At the r2SCAN level, CoFe2 [P-3m1] shows a formation energy from the elements of -0.2 eV per atom.

At the r2SCAN level, Ca2Cd2ZrSi3O12 [I41/acd] shows a V/N of 12 A^3/atom.